Q: What does r2SCAN give for KHCO3 (P-1)?
A: The CBM effective mass is 0.79 m0.

Q: What does r2SCAN give for the titanium tantalum aluminum carbide Ti₃TaAl₂C₂ (P3m1, trigonal) (-0.75% biaxial strain in the (10-10) plane)?
A: The electronic DOS in a window of about ±0.2 eV centered on the Fermi energy is 0.344 states/eV per atom, the energy difference ΔE with respect to the unstrained lattice is 1.903 meV per atom and the mean biaxial stress (tension positive) is -2.833 GPa.

Task: estimate the r2SCAN+D3(BJ) result for AlSbSe (P2₁/m, monoclinic).
Answer: ΔE_f -0.54 eV atom⁻¹

Q: What does PBEsol+DMFT give for Ni2Co4Al3 (P-3m1) (on the lattice of Ti2Co4Al3)?
A: The largest long-lived d-shell local moment in the paramagnetic state is 0.811 μB, the largest unscreened (instantaneous) d-shell local moment is 1.559 μB and the quasiparticle mass enhancement factor m*/m_b is 2.477.

Q: What does HSE06 give for Mg3Y4Ag (P4/mmm) (-0.5% biaxial strain in the (110) plane)?
A: The calculated band gap is 0.00 eV.

Task: estimate the r2SCAN result for ordered Si₀.₅Sn₀.₅ (I-4, tetragonal) (-0.8% biaxial strain in the (001) plane).
Answer: calculated band gap 0.64 eV

Task: estimate the r2SCAN result for Ti₂Fe₃Al intermetallic (P4/mmm, tetragonal) (+3% uniaxial strain along [001]).
Answer: unit-cell edge length a 2.896 Å, unit-cell edge length c 8.933 Å, ρ 6.434 g/cm3, average nearest-neighbour interatomic distance 2.518 Å, shortest Al–neighbor distance in the first coordination shell 2.533 Å and distance from aluminum to the furthest atom in its first coordination sphere 2.932 Å

Q: What does MS-B86bl give for MnTiSb2 (P-3m1) (spins parallel)?
A: The magnetic moment is 1.06 μB/atom.

Experimentally, LiBi (tetragonal, P4/mmm) has a density of 7.43 g/cm³ (X-ray).
Task: estimate the r2SCAN result for LiBi intermetallic (P6₃/mmc, hexagonal).
Answer: ρ 7.752 g/cm3, average nearest-neighbour interatomic distance 2.795 Å, unit-cell edge length a 4.458 Å, unit-cell edge length c 5.374 Å and closest interatomic contact involving bismuth 2.903 Å

Q: What does rSCAN give for BaFeGeO₆ (P312, trigonal) (on the lattice of BaRuGeO6)?
A: The magnetic moment is 0.22 μB/atom.

Task: estimate the MACE-MPA-0 (machine-learned potential) result for the tantalum cobalt iridium germanide Ta₂CoIrGe₂ (Pmc2₁, orthorhombic) (+2.4% biaxial strain in the (100) plane, other dimensions held).
Answer: energy difference ΔE with respect to the unstrained lattice 28.62 meV per atom and mean biaxial stress (tension positive) 11.87 GPa

Q: What does PBEsol give for GaIn4AsSb4 (Cm)?
A: The ΔE_f is -0.10 eV atom⁻¹.

Task: estimate the GFN1-xTB (tight binding) result for the lithium copper silver chloride LiCuAg₂Cl₄ (Amm2, orthorhombic).
Answer: calculated band gap 2.16 eV

Q: What does PET-OMat-S+D3(BJ) (machine-learned potential) give for ordered CsSbTe₀.₅Se₁.₅ (P1, triclinic)?
A: The lowest q = 0 optical phonon frequency ν_opt (minus sign if imaginary) is 20.76 cm⁻¹.

Q: What does r2SCAN give for Ba2AuO2I (R-3m)?
A: The elastic stiffness constant C33 is 65.62 GPa, the elastic stiffness constant C44 is 12.26 GPa, the Poisson's ratio (Voigt–Reuss–Hill average) is 0.348, the longitudinal sound velocity v_l (polycrystalline) is 3.177 km s⁻¹, the polycrystalline shear wave velocity is 1.533 km s⁻¹ and the Debye characteristic temperature from elastic data is 167.3 K.

Q: What does HSE06 give for the beryllium cadmium selenide BeCd₆Se₇ (R3, rhombohedral)?
A: The cell volume per atom is 26.9 A^3/atom.

Task: estimate the r2SCAN result for vacancy-ordered double perovskite cesium platinum iodide (-0.75% biaxial strain in the (111) plane).
Answer: CBM effective mass 0.40 m0

Task: estimate the WC result for InAl3N3Sb (Cm).
Answer: electronic DOS in a window of about ±0.2 eV centered on the Fermi energy 0.235 states/eV per atom

Task: estimate the SCAN result for TiNbW₂Al₁₂ intermetallic (Pmmm, orthorhombic) (+1.5% uniaxial strain along [100]).
Answer: calculated band gap 0.00 eV

Task: estimate the PBEsol result for ordered Mg₀.₆Hg₀.₄Se₀.₂Te₀.₈ (R3m, rhombohedral) (-2% biaxial strain in the (0001) plane).
Answer: harmonic average of the effective mass of holes over crystal directions 0.156 m0, energy difference ΔE with respect to the unstrained lattice 5.966 meV per atom and mean biaxial stress (tension positive) -1.476 GPa

Task: estimate the r2SCAN result for La8Sb3As2S3 (C2/m) (+0.5% uniaxial strain along [001]).
Answer: unit-cell edge length a 15.28 Å, cell length b 8.810 Å, unit-cell edge length c 8.863 Å, ρ 5.869 g/cm3, average nearest-neighbour interatomic distance 3.094 Å and shortest La–neighbor distance in the first coordination shell 3.052 Å

Q: What does MACE-MPA-0 (machine-learned potential) give for stillwellite-type calcium borophosphate?
A: The elastic stiffness constant C44 is 45.67 GPa, the Poisson's ratio (Voigt–Reuss–Hill average) is 0.268, the longitudinal sound velocity v_l (polycrystalline) is 7.510 km s⁻¹, the polycrystalline shear wave velocity is 4.226 km s⁻¹ and the Debye characteristic temperature from elastic data is 629.5 K.

Experimentally, MnPd (CuAuI type, P4/mmm) has an ordered moment of 4.4 μB (for Mn, 298 K, neutron diffraction).
Task: estimate the PBEsol+SOC result for B2 MnPd (Pm-3m, cubic) (remark: not the ground state).
Answer: electronic DOS in a window of about ±0.2 eV centered on the Fermi energy 0.580 states/eV per atom, largest atomic spin magnetic moment 3.868 μB and largest single-atom μ_orb (magnitude) 0.028 μB

Q: What does HSE06 give for MoAl₂ intermetallic (P6₄22, hexagonal)?
A: The cell volume per atom is 15.1 A^3/atom.